Relaxed structures from a DFT study of an N vacancy near the interface of Si3N4 on the polar faces of Al0.25Ga0.75N

They can include metastable forms and reference structures, such as a clean host or a free molecule. Learned potentials proposed many of the starting structures, and made any amorphous part.

A periodic cell (Al20Ga55H21N145Si50, charge +2, net moment 1 μB), relaxed in r2SCAN:
291
Lattice="11.4786 0 0 -0.4415 11.4701 0 -0.3003 -0.2072 23.7841" pbc="T T T"
H 7.237 10.314 0.023
N 10.212 1.193 0.482
N 0.047 6.604 0.554
N 9.185 4.396 0.684
N 7.002 1.968 0.771
N 3.854 2.704 0.833
N 0.766 3.506 0.838
N 6.097 5.017 0.773
N 2.131 8.886 0.843
N 10.571 9.668 0.817
N 4.316 11.069 0.785
N 1.647 0.407 0.932
N 3.108 5.795 0.923
N 8.311 7.36 0.909
N 5.249 8.032 0.91
N 7.474 10.412 1
Ga 8.747 2.488 1.256
Ga 10.144 7.85 1.339
Al 9.257 10.954 1.313
Ga 6.549 0.272 1.44
Ga 3.366 0.884 1.444
Al 0.419 1.665 1.365
Ga 5.705 3.175 1.409
Ga 10.962 4.849 1.414
Ga 1.803 7.036 1.383
Al 0.846 10.18 1.411
Ga 2.596 4.089 1.458
Ga 7.845 5.566 1.45
Al 4.764 6.262 1.453
Ga 6.993 8.621 1.543
Ga 3.907 9.318 1.502
N 9.228 10.93 3.227
N 0.363 1.747 3.272
N 8.792 2.51 3.253
N 10.968 4.836 3.317
N 10.104 7.834 3.291
N 0.862 10.071 3.321
N 6.53 0.202 3.378
N 3.492 0.949 3.385
N 5.667 3.314 3.359
N 2.58 4.051 3.403
N 7.827 5.542 3.367
N 4.822 6.322 3.37
N 1.738 7.103 3.371
N 6.95 8.606 3.448
N 3.898 9.315 3.422
Ga 1.685 0.437 3.922
Ga 10.1 1.234 3.937
Ga 7.001 2.009 3.937
Al 3.042 5.824 3.931
Ga 10.548 9.643 3.926
Ga 3.905 2.749 3.988
Ga 0.808 3.511 3.967
Ga 9.203 4.282 3.953
Al 6.088 5.054 3.972
Ga -0.032 6.602 3.993
Ga 8.333 7.337 3.978
Al 5.217 8.072 4.012
Al 2.136 8.849 3.994
Ga 7.459 10.425 3.968
Ga 4.344 11.137 4.034
N 1.688 0.457 5.895
N 10.093 1.226 5.888
N 6.985 1.958 5.903
N 3.89 2.75 5.933
N 0.77 3.545 5.921
N 9.248 4.302 5.9
N 6.102 5.046 5.857
N 2.993 5.844 5.854
N -0.037 6.558 5.944
N 8.33 7.358 5.912
N 5.187 8.127 5.89
N 2.157 8.848 5.895
N 10.531 9.648 5.878
N 7.42 10.451 5.919
N 4.363 11.126 5.989
Al 6.546 0.211 6.519
Ga 0.378 1.739 6.546
Ga 8.761 2.502 6.502
Ga 5.667 3.264 6.522
Ga 2.562 4.054 6.516
Al 10.975 4.803 6.522
Ga 7.869 5.558 6.496
Ga 4.769 6.321 6.515
Al 1.712 7.095 6.492
Ga 10.105 7.871 6.53
Ga 6.971 8.639 6.499
Al 3.885 9.358 6.514
Ga 0.824 10.138 6.538
Ga 9.209 10.915 6.533
Ga 3.447 0.962 6.552
N 6.532 0.217 8.427
N 8.753 2.511 8.442
N 10.978 4.796 8.423
N 7.815 5.558 8.435
N 1.711 7.1 8.386
N 6.93 8.625 8.446
N 3.906 9.323 8.41
N 3.409 1.002 8.535
N 0.406 1.708 8.522
N 5.623 3.295 8.483
N 2.598 4.016 8.482
N 4.815 6.323 8.478
N 10.089 7.912 8.476
N 0.832 10.188 8.517
N 9.208 10.921 8.487
Ga 9.184 4.317 9.027
Al 6.095 5.045 9.044
Ga -0.055 6.608 9.027
Ga 8.298 7.363 9.016
Al 5.21 8.093 9.03
Ga 4.308 11.122 9.014
Al 1.685 0.45 9.132
Ga 10.076 1.246 9.096
Ga 6.979 2.01 9.056
Al 3.891 2.773 9.062
Ga 0.827 3.525 9.121
Ga 3.011 5.824 9.083
Ga 2.137 8.859 9.11
Ga 7.428 10.402 9.059
Ga 10.545 9.691 9.177
N 6.104 5.021 10.944
N 8.311 7.392 10.932
N 5.186 8.104 10.927
N 10.062 1.317 11.043
N 7.033 1.996 11.023
N 3.892 2.771 10.982
N 9.167 4.321 10.959
N 2.953 5.853 11.036
N -0.044 6.654 10.957
N 7.429 10.411 11.021
N 4.254 11.045 10.982
N 1.661 0.45 11.091
N 0.802 3.507 11.13
N 2.154 8.813 11.091
N 10.541 9.761 11.205
Ga 6.48 0.182 11.499
Ga 3.46 0.965 11.458
Ga 10.938 4.875 11.515
Al 0.333 1.725 11.646
Al 8.769 2.586 11.578
Ga 5.675 3.244 11.591
Ga 7.837 5.633 11.587
Ga 4.767 6.293 11.567
Ga 10.062 7.912 11.601
Ga 6.957 8.611 11.569
Al 3.897 9.269 11.609
Al 1.647 7.069 11.672
Ga 9.127 11.044 11.725
Ga 2.583 4.074 11.756
Ga 0.905 10.104 11.873
H 0.246 1.513 13.231
N 6.115 0.074 13.333
H 3.813 1.179 13.297
N 8.876 2.945 13.404
N 10.736 5.207 13.446
N 8.022 5.793 13.515
N 4.985 6.146 13.48
N 9.939 7.838 13.504
N 6.923 8.337 13.477
N 2.967 4.264 13.624
N 1.363 7.119 13.557
N 3.988 8.71 13.59
N 9.022 0.046 13.714
N 5.525 3.098 13.657
H -0.061 4.548 13.848
H 6.505 3.207 13.938
Si 9.087 4.575 13.939
N 1.498 9.789 13.851
Si 8.334 7.442 14.024
H 4.172 9.632 14.018
Si 5.142 1.258 14.127
Si -0.267 6.847 14.086
Si 5.429 7.667 14.083
H 0.42 2.657 14.234
Si 4.574 4.649 14.167
Si 2.327 8.324 14.325
H 9.282 10.999 14.301
Si 6.961 11.204 14.375
Si 8.869 1.712 14.579
N 0.547 3.384 14.958
Si 2.165 3.885 15.062
N 7.33 1.344 15.25
Si 0.799 10.476 15.181
N 1.551 0.662 15.448
N 10.564 10.684 15.532
N 9.191 4.325 15.611
N 4.709 0.533 15.681
N 3.303 2.684 15.653
N 8.371 7.887 15.733
N 10.129 1.847 15.755
N -0.407 6.813 15.849
N 5.568 7.841 15.795
N 6.734 10.394 15.829
N 4.75 4.763 15.91
Si 10.616 3.461 15.99
Si -0.08 0.817 16.139
Si 3.055 1.107 16.13
N 2.722 8.023 16.095
H 9.051 5.122 16.216
N 1.987 5.227 16.21
Si 6.957 8.759 16.296
Si 6.447 0.546 16.525
Si 4.52 3.25 16.725
Si 9.732 7.603 16.723
N 1.034 9.759 16.805
Si 0.506 5.709 16.904
Si 4.272 7.998 16.895
Si 3.49 5.327 17.028
Si -0.57 10.222 17.159
N 5.763 2.193 17.421
N -0.363 4.212 17.424
H 6.597 2.785 17.518
Si 1.691 8.42 17.543
H 6.888 6.056 17.679
N 2.703 1.274 17.791
N 10.14 8.929 17.832
N -0.166 0.344 17.867
N 9.464 6.428 17.927
N 3.555 3.917 18.002
N 4.034 6.624 17.965
N 7.052 8.861 18.01
N 7.113 0.328 18.154
H 2.281 0.477 18.245
N 0.759 6.926 18.257
Si 7.992 6.015 18.655
Si 2.733 2.666 18.783
Si 7.432 10.4 18.776
Si 10.135 3.939 18.887
N 9.725 2.271 19.023
Si 5.96 1.238 19.113
H 8.718 2.239 19.131
Si 10.669 6.613 19.146
N 8.424 4.465 19.238
Si 10.4 0.718 19.31
N 2.076 8.762 19.274
N 9.023 10.701 19.436
Si 6.535 8.161 19.549
Si 10.118 9.322 19.564
Si 4.321 6.268 19.668
N 5.03 -0.112 19.802
N 1.368 3.004 19.819
N -0.368 5.094 19.799
N 3.91 2.25 19.946
N 5.462 4.91 20.002
Si 1.695 7.252 20.046
N 7.551 6.905 20.077
N 4.922 7.926 20.097
N 6.455 2.528 20.185
N 2.608 5.818 20.183
N 9.991 7.764 20.186
N 6.681 9.77 20.196
Si 7.149 4.104 20.32
N 2.184 0.309 20.355
Si 1.195 4.624 20.48
N -0.001 9.89 20.506
Si 1.737 10.06 20.454
Si 4.929 3.375 20.605
Si 3.821 0.7 20.659
Si 4.826 9.713 20.687
Si 1.168 1.581 20.924
N 11.035 0.923 21.03
H -0.348 10.734 20.991
Si 8.754 7.363 21.321
N 0.755 7.369 21.536
H 0.235 8.249 21.477
N 3.172 9.871 21.524
Si 7.31 10.087 21.796
N 8.391 0.282 22.034
N 7.361 4.34 22.047
N 0.779 4.8 22.169
N 9.581 5.997 22.191
N 8.277 8.744 22.16
N 4.12 0.928 22.326
N 4.531 3.638 22.25
N 5.562 10.12 22.281
Si 9.836 1.244 22.409
N 1.709 2.289 22.396
N 10.126 3.026 22.374
H 5.469 6.131 22.39
H 7.609 0.796 22.461
Si -0.153 6.202 22.549
Si 8.976 4.387 22.705
Si 5.771 4.749 22.817
Si 4.083 10.815 22.833
Si 3.456 2.398 22.904
Si 0.392 3.327 22.905
H 1.907 8.655 23.607
H 10.213 9.436 23.577
H 7.954 7.308 23.683
H 4.976 7.883 23.674

A periodic cell (Al20Ga55H21N145Si50, charge +3), relaxed in r2SCAN:
291
Lattice="11.4786 0 0 -0.4415 11.4701 0 -0.3003 -0.2072 23.7841" pbc="T T T"
H 7.236 10.321 0.031
N 10.217 1.196 0.486
N 0.054 6.607 0.555
N 9.189 4.4 0.688
N 7.006 1.971 0.77
N 3.86 2.707 0.841
N 0.77 3.511 0.844
N 6.098 5.02 0.775
N 2.137 8.89 0.849
N 10.576 9.673 0.821
N 4.321 11.071 0.798
N 1.653 0.412 0.933
N 3.113 5.799 0.919
N 8.316 7.364 0.912
N 5.254 8.036 0.915
N 7.478 10.417 1.006
Ga 8.749 2.493 1.264
Ga 10.147 7.856 1.344
Al 9.262 10.957 1.32
Al 0.425 1.669 1.372
Ga 5.711 3.178 1.419
Ga 10.966 4.853 1.422
Ga 1.81 7.041 1.39
Al 0.851 10.185 1.417
Ga 6.557 0.278 1.452
Ga 3.368 0.887 1.457
Ga 2.601 4.096 1.466
Ga 7.848 5.571 1.455
Al 4.766 6.267 1.459
Ga 3.911 9.319 1.513
Ga 6.997 8.625 1.551
N 9.233 10.937 3.231
N 0.368 1.754 3.277
N 8.796 2.517 3.257
N 10.972 4.843 3.321
N 10.109 7.841 3.294
N 0.867 10.079 3.325
N 6.535 0.21 3.386
N 3.496 0.957 3.394
N 5.671 3.322 3.364
N 2.585 4.059 3.407
N 7.831 5.549 3.369
N 4.825 6.329 3.374
N 1.743 7.11 3.374
N 3.902 9.322 3.431
N 6.954 8.612 3.454
Ga 1.689 0.444 3.928
Ga 10.104 1.241 3.94
Ga 7.006 2.017 3.944
Al 3.047 5.831 3.938
Ga 10.552 9.65 3.929
Ga 3.909 2.757 3.993
Ga 0.813 3.519 3.971
Ga 9.207 4.29 3.957
Al 6.092 5.062 3.977
Ga -0.027 6.61 3.996
Ga 8.338 7.344 3.981
Al 5.222 8.078 4.018
Al 2.14 8.857 3.998
Ga 7.464 10.432 3.972
Ga 4.349 11.144 4.04
N 1.692 0.467 5.9
N 10.097 1.237 5.89
N 6.989 1.969 5.908
N 3.895 2.761 5.938
N 0.774 3.555 5.924
N 9.252 4.312 5.904
N 6.107 5.056 5.862
N 2.998 5.854 5.859
N -0.032 6.567 5.947
N 8.335 7.367 5.916
N 5.192 8.136 5.896
N 2.162 8.857 5.9
N 10.535 9.657 5.88
N 7.424 10.461 5.923
N 4.368 11.136 5.995
Al 6.551 0.222 6.519
Ga 0.381 1.75 6.545
Ga 8.766 2.513 6.503
Ga 5.672 3.275 6.524
Ga 2.565 4.064 6.517
Al 10.979 4.814 6.523
Ga 7.873 5.568 6.498
Ga 4.774 6.33 6.517
Al 1.716 7.104 6.493
Ga 10.11 7.881 6.529
Ga 6.976 8.649 6.499
Al 3.89 9.368 6.515
Ga 0.828 10.148 6.537
Ga 9.214 10.926 6.531
Ga 3.451 0.974 6.551
N 6.537 0.232 8.428
N 8.757 2.524 8.446
N 10.982 4.809 8.426
N 7.82 5.571 8.439
N 1.715 7.112 8.389
N 6.937 8.637 8.449
N 3.911 9.335 8.414
N 3.413 1.016 8.537
N 0.408 1.722 8.522
N 5.628 3.308 8.488
N 2.601 4.029 8.484
N 4.82 6.334 8.483
N 10.095 7.923 8.478
N 0.836 10.2 8.518
N 9.213 10.935 8.487
Ga 9.189 4.329 9.026
Al 6.101 5.057 9.043
Ga -0.051 6.62 9.025
Ga 8.305 7.374 9.011
Al 5.216 8.105 9.025
Ga 4.314 11.138 9.003
Al 1.687 0.465 9.122
Ga 10.08 1.259 9.093
Ga 6.984 2.024 9.055
Al 3.895 2.788 9.059
Ga 0.83 3.537 9.116
Ga 3.015 5.836 9.078
Ga 2.14 8.871 9.1
Ga 7.433 10.418 9.051
Ga 10.547 9.703 9.168
N 6.108 5.036 10.95
N 8.321 7.406 10.933
N 5.194 8.117 10.93
N 10.066 1.333 11.043
N 7.037 2.012 11.028
N 3.896 2.788 10.985
N 9.172 4.336 10.962
N 2.957 5.866 11.038
N -0.038 6.669 10.961
N 7.433 10.43 11.018
N 4.26 11.065 10.976
N 1.663 0.468 11.083
N 0.805 3.521 11.131
N 2.158 8.828 11.091
N 10.543 9.776 11.201
Ga 3.462 0.981 11.436
Ga 6.485 0.2 11.495
Ga 10.943 4.889 11.51
Ga 6.972 8.632 11.548
Al 0.335 1.741 11.642
Al 8.774 2.6 11.576
Ga 5.679 3.259 11.588
Ga 7.845 5.647 11.582
Ga 4.769 6.304 11.553
Ga 10.07 7.928 11.597
Al 3.903 9.293 11.579
Ga 2.583 4.086 11.747
Al 1.653 7.083 11.662
Ga 9.131 11.061 11.716
Ga 0.903 10.128 11.841
H 0.253 1.524 13.229
N 6.114 0.088 13.332
H 3.81 1.197 13.301
N 8.884 2.959 13.404
N 10.743 5.225 13.447
N 8.027 5.81 13.517
N 4.978 6.17 13.488
N 9.951 7.856 13.507
N 6.943 8.361 13.468
N 2.96 4.283 13.625
N 1.378 7.138 13.564
N 4.002 8.744 13.581
N 9.021 0.06 13.711
N 5.521 3.12 13.67
H -0.057 4.56 13.845
N 1.506 9.824 13.842
H 6.502 3.23 13.948
Si 9.092 4.59 13.937
Si 8.348 7.455 14.019
Si 5.449 7.7 14.022
H 4.192 9.672 13.994
Si 5.136 1.271 14.12
Si -0.26 6.859 14.085
H 0.412 2.662 14.227
Si 4.562 4.665 14.165
Si 2.33 8.372 14.274
H 9.279 11.009 14.294
Si 6.961 11.224 14.372
Si 8.874 1.722 14.574
N 0.541 3.386 14.955
Si 2.156 3.885 15.054
Si 0.793 10.488 15.174
N 7.338 1.355 15.252
N 1.549 0.669 15.453
N 10.564 10.689 15.533
N 9.192 4.335 15.609
N 4.713 0.551 15.684
N 3.299 2.695 15.659
N 8.376 7.897 15.738
N 10.127 1.85 15.76
N 5.596 7.862 15.77
N 6.727 10.403 15.822
N 4.713 4.791 15.923
N -0.404 6.821 15.851
Si 10.61 3.463 15.987
Si -0.083 0.822 16.144
Si 3.056 1.112 16.127
N 2.746 8.065 16.109
H 9.05 5.128 16.219
N 1.964 5.226 16.221
Si 6.986 8.79 16.302
Si 6.45 0.574 16.529
Si 4.533 3.249 16.715
Si 4.255 7.645 16.681
Si 9.737 7.606 16.727
N 1.034 9.745 16.793
Si 0.478 5.705 16.91
Si 3.43 5.255 17.071
Si -0.57 10.224 17.158
N 5.777 2.214 17.412
N -0.37 4.206 17.426
H 6.61 2.803 17.529
Si 1.663 8.417 17.569
H 6.901 6.053 17.68
N 2.705 1.249 17.79
N 10.141 8.931 17.833
N -0.159 0.342 17.871
N 9.474 6.429 17.931
N 3.561 3.879 18.023
N 4.028 6.599 17.969
N 7.006 8.878 18.01
N 7.087 0.337 18.163
H 2.256 0.453 18.219
N 0.764 6.924 18.258
Si 8.003 6.013 18.661
Si 2.75 2.619 18.801
Si 7.415 10.417 18.788
Si 10.137 3.931 18.892
N 9.728 2.266 19.028
Si 5.923 1.25 19.126
H 8.726 2.236 19.187
N 8.435 4.467 19.246
Si 10.676 6.608 19.16
Si 10.403 0.715 19.316
N 2.095 8.762 19.269
N 9.017 10.701 19.431
Si 6.543 8.161 19.559
Si 10.114 9.322 19.566
Si 4.34 6.255 19.712
N 5.029 -0.145 19.806
N 1.409 2.994 19.841
N -0.35 5.085 19.795
N 3.986 2.198 19.907
N 5.468 4.901 19.999
N 7.559 6.907 20.076
Si 1.71 7.255 20.062
N 4.922 7.921 20.08
N 6.479 2.524 20.193
N 2.627 5.822 20.179
N 9.997 7.763 20.19
N 6.686 9.765 20.209
Si 7.167 4.098 20.333
N 2.189 0.31 20.361
Si 1.207 4.614 20.488
N 0.004 9.89 20.493
Si 1.74 10.062 20.458
Si 4.949 3.359 20.612
Si 3.829 0.668 20.676
Si 4.832 9.713 20.703
Si 1.17 1.572 20.944
N 11.037 0.916 21.035
H -0.344 10.731 20.985
Si 8.764 7.36 21.331
N 0.764 7.368 21.536
H 0.242 8.247 21.477
N 3.173 9.869 21.528
Si 7.317 10.086 21.811
N 8.393 0.28 22.041
N 7.364 4.347 22.053
N 4.527 3.631 22.245
N 0.79 4.799 22.171
N 9.592 5.993 22.188
N 8.285 8.742 22.163
N 4.126 0.924 22.334
N 5.563 10.111 22.291
Si 9.838 1.243 22.424
N 1.713 2.283 22.409
N 10.132 3.026 22.374
H 5.457 6.123 22.384
H 7.612 0.794 22.472
Si -0.145 6.199 22.56
Si 8.982 4.387 22.714
Si 5.769 4.747 22.824
Si 3.458 2.392 22.918
Si 0.397 3.326 22.915
Si 4.088 10.812 22.854
H 1.916 8.662 23.613
H 10.221 9.443 23.581
H 7.955 7.312 23.686
H 4.979 7.889 23.68

A periodic cell (Al20Ga55H21N145Si50, charge +2, net moment 1 μB), relaxed in r2SCAN:
291
Lattice="11.4786 0 0 -0.4415 11.4701 0 -0.3003 -0.2072 23.7841" pbc="T T T"
H 7.228 10.326 0.036
N 10.215 1.171 0.508
N -0.004 6.575 0.579
N 9.141 4.379 0.674
N 6.988 1.965 0.788
N 6.082 5.033 0.776
N 2.119 8.87 0.843
N 10.564 9.652 0.828
N 4.333 11.064 0.818
N 3.819 2.696 0.878
N 0.728 3.478 0.88
N 3.085 5.782 0.938
N 8.295 7.356 0.928
N 5.236 8.029 0.908
N 1.646 0.39 0.951
N 7.47 10.409 1.014
Ga 8.741 2.474 1.251
Al 9.255 10.944 1.323
Al 0.409 1.639 1.392
Ga 5.687 3.181 1.398
Ga 10.919 4.829 1.422
Ga 1.771 7.019 1.373
Ga 10.125 7.838 1.352
Al 0.838 10.164 1.418
Ga 6.557 0.273 1.465
Ga 3.361 0.872 1.463
Ga 2.562 4.08 1.475
Ga 7.826 5.561 1.453
Al 4.745 6.259 1.455
Ga 6.981 8.619 1.543
Ga 3.895 9.31 1.5
N 9.229 10.925 3.238
N 0.363 1.735 3.294
N 8.791 2.505 3.257
N 10.954 4.827 3.326
N 10.098 7.831 3.303
N 0.862 10.064 3.327
N 6.534 0.202 3.398
N 3.492 0.943 3.4
N 5.662 3.317 3.357
N 2.569 4.048 3.417
N 7.822 5.538 3.372
N 4.815 6.322 3.372
N 1.728 7.099 3.37
N 3.894 9.311 3.423
N 6.945 8.605 3.451
Ga 1.686 0.43 3.928
Ga 10.096 1.232 3.942
Ga 6.999 2.016 3.935
Al 3.035 5.821 3.924
Ga 10.549 9.639 3.927
Ga 3.903 2.749 3.983
Ga 0.8 3.504 3.972
Ga 9.194 4.276 3.957
Al 6.084 5.052 3.969
Ga -0.038 6.594 3.989
Ga 8.328 7.333 3.973
Al 5.214 8.071 4.008
Al 2.134 8.843 3.991
Ga 7.461 10.423 3.968
Ga 4.345 11.133 4.033
N 2.999 5.844 5.848
N 1.697 0.462 5.899
N 10.102 1.234 5.894
N 6.992 1.968 5.904
N 3.898 2.756 5.928
N 0.775 3.544 5.926
N 9.25 4.302 5.905
N 6.11 5.048 5.856
N -0.032 6.554 5.942
N 8.337 7.358 5.909
N 5.196 8.131 5.889
N 2.166 8.85 5.895
N 10.543 9.652 5.878
N 7.431 10.457 5.921
N 4.372 11.132 5.986
Al 6.553 0.221 6.506
Ga 3.457 0.972 6.546
Ga 8.767 2.505 6.505
Ga 5.671 3.268 6.52
Ga 2.569 4.053 6.51
Al 10.98 4.799 6.516
Ga 7.876 5.559 6.49
Ga 4.775 6.321 6.497
Al 1.72 7.093 6.477
Ga 10.115 7.874 6.51
Ga 6.984 8.643 6.481
Al 3.896 9.367 6.502
Ga 0.837 10.148 6.533
Ga 9.224 10.923 6.521
Ga 0.389 1.741 6.553
N 6.547 0.236 8.413
N 10.987 4.79 8.418
N 7.836 5.566 8.435
N 1.724 7.098 8.37
N 6.961 8.637 8.434
N 3.93 9.34 8.397
N 3.432 1.022 8.519
N 0.429 1.716 8.533
N 8.767 2.517 8.45
N 5.635 3.307 8.485
N 2.614 4.019 8.477
N 4.834 6.329 8.461
N 10.109 7.922 8.457
N 0.859 10.209 8.513
N 9.237 10.938 8.474
Ga 9.198 4.319 9.031
Al 6.114 5.055 9.031
Ga -0.049 6.603 8.989
Ga 8.328 7.369 8.99
Al 5.235 8.101 8.979
Ga 7.452 10.432 9.011
Ga 4.32 11.153 9.004
Al 1.73 0.474 9.147
Ga 10.1 1.259 9.095
Ga 6.988 2.025 9.054
Al 3.905 2.781 9.081
Ga 0.848 3.533 9.124
Ga 3.032 5.823 9.056
Ga 2.157 8.864 9.06
Ga 10.571 9.701 9.148
N 6.134 5.048 10.934
N -0.047 6.642 10.911
N 8.354 7.407 10.925
N 5.241 8.118 10.877
N 10.088 1.335 11.05
N 7.038 2.018 11.026
N 3.913 2.801 10.999
N 9.179 4.327 10.973
N 2.985 5.862 11.012
N 2.192 8.811 11.034
N 7.475 10.45 10.973
N 4.286 11.078 10.96
N 1.726 0.487 11.102
N 0.829 3.525 11.139
N 10.584 9.768 11.173
Ga 7.008 8.649 11.431
Ga 6.502 0.206 11.472
Ga 10.955 4.876 11.521
Ga 4.794 6.32 11.52
Al 3.942 9.3 11.503
Ga 3.531 1.001 11.623
Al 8.775 2.589 11.588
Ga 5.688 3.281 11.603
Ga 7.862 5.653 11.572
Al 1.646 7.065 11.567
Ga 10.118 7.923 11.582
Al 0.371 1.74 11.652
Ga 9.183 11.052 11.691
Ga 2.61 4.094 11.777
Ga 0.96 10.134 11.794
H 0.249 1.522 13.231
N 6.275 -0.023 13.326
H 4.099 1.197 13.264
N 8.817 2.916 13.422
N 5.047 6.234 13.442
N 1.342 7.111 13.428
N 4.063 8.777 13.443
N 10.72 5.196 13.451
N 8.033 5.876 13.519
N 10.013 7.864 13.492
N 7.027 8.64 13.454
N 9.015 -0.11 13.737
N 5.622 3.23 13.682
N 2.985 4.338 13.658
N 1.609 9.826 13.724
H 6.596 3.454 13.914
H -0.092 4.524 13.87
Si 9.058 4.576 13.947
H 4.146 9.716 13.862
Si 8.437 7.502 14.033
Si 7.031 10.454 14.011
Si -0.236 6.825 14.106
Si 5.447 7.758 14.052
Si 2.369 8.292 14.07
Si 4.594 4.729 14.174
Si 5.619 1.32 14.262
H 0.491 2.669 14.278
H 9.352 10.934 14.286
Si 8.762 1.612 14.571
N 0.563 3.402 14.999
Si 0.978 10.621 15.03
Si 2.171 3.984 15.134
N 7.173 1.501 15.278
N 1.667 0.801 15.367
N 10.782 10.652 15.511
N 9.165 4.315 15.608
N 4.804 0.574 15.696
N 10.112 1.784 15.708
N 2.916 7.806 15.682
N 8.456 7.933 15.729
N 6.737 10.285 15.701
N 3.349 2.88 15.793
N 5.667 7.839 15.754
N 4.644 5.085 15.918
N -0.391 6.796 15.87
Si 10.59 3.432 15.985
Si -0.016 0.817 16.108
Si 3.17 1.251 16.132
H 9.073 5.115 16.223
N 1.949 5.348 16.215
Si 7.028 8.699 16.341
Si 6.516 0.314 16.358
Si 3.416 6.247 16.451
N 1.433 9.908 16.622
Si 9.816 7.611 16.757
Si 4.398 3.617 16.921
Si 2.747 8.967 16.875
Si 0.484 5.734 17.035
H 6.5 2.659 17.096
Si -0.227 10.187 17.126
N 11.04 4.192 17.434
N 5.621 2.578 17.607
H 6.724 6.158 17.661
N 0 0.316 17.834
N 2.772 1.276 17.799
N 10.417 8.918 17.787
N 9.329 6.453 17.923
N 7.091 0.383 18.02
N 7.184 8.967 17.999
N 3.78 6.613 18.131
H 2.335 0.449 18.177
N 3.33 3.99 18.201
N 0.558 6.698 18.506
H 8.711 1.992 18.613
Si 7.836 6.03 18.625
Si 7.525 10.521 18.742
Si 9.962 3.856 18.839
Si 3.632 8.181 18.797
N 9.657 2.169 18.943
Si 2.624 2.602 18.866
Si 5.944 1.38 18.971
N 8.23 4.427 19.117
Si 10.494 6.457 19.219
Si 10.491 0.705 19.275
Si 3.784 5.25 19.252
N 9.135 10.697 19.33
Si 6.581 8.328 19.498
Si 10.193 9.267 19.504
N 5.027 0.037 19.73
N 2.201 8.524 19.68
N 1.168 2.84 19.81
N 4.912 8.493 19.79
N 10.787 4.896 19.92
N 5.301 4.719 19.983
Si 1.482 7.005 20.021
N 3.713 2.266 20.124
N 7.393 6.947 20.07
N 2.324 5.505 20.201
N 9.865 7.742 20.155
N 6.81 9.939 20.188
N 6.422 2.409 20.286
Si 7.023 4.033 20.261
N 2.159 0.213 20.402
Si 0.918 4.437 20.497
N 0.025 9.789 20.54
Si 1.771 9.958 20.62
Si 4.974 10.036 20.648
Si 3.778 0.664 20.716
Si 4.901 3.208 20.75
N 11.016 0.863 21.046
Si 1.142 1.49 20.971
H -0.348 10.64 20.992
Si 8.658 7.373 21.323
N 0.609 7.234 21.545
H 0.149 8.144 21.475
N 3.285 10.011 21.565
Si 7.374 10.148 21.816
N 8.42 0.309 22.047
N 7.286 4.331 21.995
N 0.625 4.727 22.202
N 9.459 5.996 22.223
N 8.235 8.749 22.192
N 5.646 10.268 22.274
H 7.609 0.839 22.388
N 4.123 0.965 22.376
Si 9.835 1.228 22.415
N 1.659 2.254 22.432
N 10.058 2.979 22.4
N 4.513 3.619 22.353
H 5.41 6.137 22.363
Si -0.272 6.144 22.576
Si 8.895 4.36 22.682
Si 5.732 4.767 22.815
Si 3.405 2.4 22.949
Si 4.142 10.874 22.876
Si 0.32 3.267 22.952
H 1.893 8.636 23.608
H 10.21 9.42 23.588
H 7.95 7.294 23.7
H 4.959 7.864 23.671
